Computed values

compound & symmetry & case & theory & remark & result \\
\hline
TiS3 & Cmcm & +0.75% biaxial strain in the (010) plane & r2SCAN+rVV10 & - & energy relative to the unstrained cell 1.041 meV/atom; mean in-plane stress, positive in tension 1.163 GPa \\
Cu$_2$InLaO$_4$ & P-3m1 & under biaxial strain of -1.5% in the (0001) plane & PBEsol & - & energy relative to the unstrained cell 3.386 meV/atom; mean in-plane stress, positive in tension -2.308 GPa \\
Zr2SnS2Se4 & P3m1 & -1.2% uniaxial strain along [11-20] & rVV10 & - & energy relative to the unstrained cell 1.177 meV/atom; uniaxial stress, positive in tension -1.253 GPa \\
wurtzite CdS & - & under uniaxial strain of -0.5% in the [1-100] direction & r2SCAN & - & energy relative to the unstrained cell 0.130 meV/atom; uniaxial stress, positive in tension -0.234 GPa \\
chalcopyrite-type CuN$_2$P & - & -2.4% equibiaxial strain in (110), other strain components zero & r2SCAN+D3(BJ) & - & energy relative to the unstrained cell 20.02 meV/atom; mean in-plane stress, positive in tension -14.91 GPa \\
FeGeRuTi & F-43m & under uniaxial strain of +3% in the [001] direction, other dimensions fixed & PBEsol & - & energy relative to the unstrained cell 13.56 meV/atom; uniaxial stress, positive in tension 10.92 GPa \\
S$_2$Zr & P6$_3$mc & under biaxial strain of -1.5% in the (0001) plane & BEEF-vdW & - & energy relative to the unstrained cell 5.273 meV/atom; mean in-plane stress, positive in tension -2.241 GPa \\
Be$_2$SeTe & I-42d & under biaxial strain of +0.75% in the (100) plane & GFN1-xTB (tight binding) & - & energy relative to the unstrained cell 1.036 meV/atom; mean in-plane stress, positive in tension 1.135 GPa \\
Br$_3$ClRb$_4$ & Pm-3m & under uniaxial strain of +2.4% in the [110] direction, other dimensions fixed & r2SCAN & - & energy relative to the unstrained cell 1.669 meV/atom; uniaxial stress, positive in tension 0.537 GPa \\
AlGaP$_2$ & R3m & under biaxial strain of +0.75% in the (0001) plane & r2SCAN & - & energy relative to the unstrained cell 1.391 meV/atom; mean in-plane stress, positive in tension 1.510 GPa \\
CuScS2 & I-42d & +1.12% shear strain between [001] and [110] & PBEsol & - & energy relative to the unstrained cell 0.123 meV/atom; shear stress 0.167 GPa \\
Ga$_5$InSb$_6$ & R3 & +2% equibiaxial strain in (0001), other strain components zero & r2SCAN & - & energy relative to the unstrained cell 9.165 meV/atom; mean in-plane stress, positive in tension 2.305 GPa \\
2H-Se$_2$W & P6$_3$/mmc & +4.5% [1-100]/[11-20] shear strain & rVV10 & - & energy relative to the unstrained cell 9.334 meV/atom; shear stress 3.102 GPa \\
CaF$_2$ & Fm-3m & under uniaxial strain of -1.5% in the [111] direction & r2SCAN & - & energy relative to the unstrained cell 1.097 meV/atom; uniaxial stress, positive in tension -1.499 GPa \\
PbS$_4$Sn$_2$Zn & Cm & under biaxial strain of +1.5% in the (100) plane & r2SCAN+SOC & - & energy relative to the unstrained cell 1.636 meV/atom; mean in-plane stress, positive in tension 0.669 GPa \\
Al$_2$As$_3$In$_3$Sb$_2$ & R3m & under biaxial strain of +3% in the (10-10) plane & PBEsol & - & energy relative to the unstrained cell 15.04 meV/atom; mean in-plane stress, positive in tension 2.807 GPa \\
SZn & P3m1 & +2.4% equibiaxial strain in (0001), other strain components zero & r2SCAN & - & energy relative to the unstrained cell 12.59 meV/atom; mean in-plane stress, positive in tension 4.071 GPa \\
AlCuNiTi & F-43m & +1% equibiaxial strain in (001), other strain components zero & MACE-MPA-0 (machine-learned potential) & - & energy relative to the unstrained cell 2.541 meV/atom; mean in-plane stress, positive in tension 3.003 GPa \\
CsPSSe2 & Immm & -1.6% uniaxial strain along [100] & r2SCAN+SOC & - & energy relative to the unstrained cell 0.770 meV/atom; uniaxial stress, positive in tension -0.472 GPa \\
CdMgP$_4$Si$_2$ & I-4 & under biaxial strain of -2.4% in the (001) plane & LDA & - & energy relative to the unstrained cell 7.543 meV/atom; mean in-plane stress, positive in tension -2.530 GPa \\
L10 FeNi & - & under uniaxial strain of +3% in the [100] direction & PBEsol & doubtful & energy relative to the unstrained cell 8.552 meV/atom \\
MoSnO4 & P213 & +3% biaxial strain in the (001) plane & PBEsol & - & energy relative to the unstrained cell 3.172 meV/atom; mean in-plane stress, positive in tension 0.908 GPa \\
Ca$_2$O$_4$Sn & Pbam & under biaxial strain of -1.5% in the (001) plane & rigid-ion Morse (force field) & - & energy relative to the unstrained cell 4.721 meV/atom; mean in-plane stress, positive in tension -3.883 GPa \\
BaAlGaSe4 & Ama2 & -3% uniaxial strain along [001] & PET-OMat-S+D3(BJ) (machine-learned potential) & - & energy relative to the unstrained cell 5.370 meV/atom; uniaxial stress, positive in tension -1.996 GPa \\